Simulation summary

reaction Rh(MeCp)(chd)* → Rh(cyclo[C(CH2)CHCHCHCH])(chd)* + H* on Rh(211) precovered with 7.9 O per nm², 1.78 nm² cell, chd: 1,3-cyclohexadiene by rev-vdW-DF2 (remark: this method missed its lab check on clean surfaces' barriers; the layer rearranges into a higher form than its reference, and a lower one may exist; it binds differently on the clean surface) → change in apparent activation energy relative to the clean surface, both measured from the gas phase 2.04 eV
Ti(CH3)Cl3(a) → Ti(CH3)Cl2(a) + Cl(a) on the Al-terminated (110) face of Al3Ti by optB88-vdW//rev-vdW-DF2 (remark: the same calculation in rev-vdW-DF2 missed its lab check) → transition-state energy relative to the adsorbed reactant 0.54 eV, TS energy vs. gas-phase reactant -1.71 eV
aqueous cleavage of the Si-Ge bond of Si(OH)-Ge at a corner of a ten-atom cage cut from silicon and capped with H, as on a (111) face, with Si elsewhere (a cluster model of SiGe) by HF, 3 further explicit waters, etchant at 1 mol/L, associative path by PBE0-D3(BJ)/SMD//B3LYP-D4 (remark: this method missed its lab check) → ΔG(separated reactants → reactant complex) at 25 °C 12.9 kJ/mol, free energy of TS1 with respect to the isolated reactants at 25 °C (Si–F formation with 2 H transfers) 60.0 kJ/mol, relative Gibbs energy of intermediate 1 (adduct, 25 °C, separated reactants = 0) 53.3 kJ/mol, ΔG(IM2) relative to isolated reactants (bond cleaved, new group on central atom, T = 25 °C) 61.9 kJ/mol, G(product complex) − G(separated reactants) at 25 °C -33.4 kJ/mol
cubic BAs, point defect Mn_{B}, net spin 4 μB at charge 0 and 5 μB at charge -1 by HSE06 → E(1-/0) - E_VBM 0.49 eV, E_CBM - E(1-/0) 1.34 eV
SiH3SiHSiH3 adsorbed on Si-terminated CoSi2(111) precovered with 1.3 iPr-amd per nm², 1.49 nm² cell, iPr-amd: N,N'-diisopropylacetamidinate by rev-vdW-DF2 (remark: this method missed its lab check on clean surfaces; an adsorbed state may be short-lived; a bond is so stretched that an adsorbate may be little more than its pieces; the clean surface was searched harder than the layer; the clean surface's cell may differ in width) → shift in adsorption energy vs. the clean surface (positive if weaker) 0.75 eV
3C-SiC (F-43m, No. 216), point defect Ni_{Si}, 3C polytype, charge -1, spin 3/2, about Td symmetry, nucleus: Ni with 4 C at 1.98 Å, part of the defect and with the most spin by PBEsol on HSE06 geometries → atomic spin population (Voronoi partitioning) 1.243 electrons
bilayer of GaSe-type GaInSe2 (Se-In-Ga-Se from the bottom) on ZrSe2 sliding from AbC AbbA to AbC BccB stacking, sites lettered from the bottom, anions in capitals, strained to a common lattice by optB86b-vdW (remark: not checked against measurements; sensitive to the choice of valence shells) → interlayer binding energy (in AbC AbbA stacking) 20.95 meV/Å², sliding barrier height leaving AbC AbbA stacking 23.82 meV per unit cell, sliding barrier per area out of AbC AbbA stacking 1.879 meV/Å^2, sliding barrier out of AbC BccB stacking 7.12 meV per unit cell, peak interlayer shear stress (out of AbC AbbA stacking) 373 MPa
monoclinic HfO2, point defect Ca_{Hf}, charge -1, spin 1/2, about C1 symmetry, nucleus: O with 3 Hf at 2.04 to 2.16 Å, 2.65 Å from the atom with the most spin by HSE06 (remark: this charge is never the stable one) → a_iso(¹⁷O) -13.3 MHz, ¹⁷O dipolar hyperfine coupling T (A∥ = a_iso + 2T) -12.8 MHz, ¹⁷O NQCC -1.38 MHz, asymmetry parameter of the electric-field-gradient (EFG) tensor 0.51, atomic spin population (Voronoi partitioning) 0.073 electrons, net s-electron spin within the atom's projector augmented-wave sphere 0.002 electrons